First-principles data

An O atom (bonded to 2 Ga and 2 Zn; to 2 Ga and 1 Zn without the defect; 3.65 Å from the defect) at interstitial H (charge -1; as a hydroxyl; nearest metals Zn at 2.4 Å, Zn at 2.4 Å, Zn at 2.5 Å, In at 2.7 Å and Ga at 2.8 Å) in non-crystalline InGaZnO4 was studied in LAK on r²SCAN geometries (remark: such values missed their lab check; a learned potential made the glass; metals trap two of the electrons, and in HSE06 such forms are almost never as stable as charge +1; includes a lasting rearrangement of the glass), where its C_Q (e²qQ/h) of ¹⁷O equals -2.72 MHz.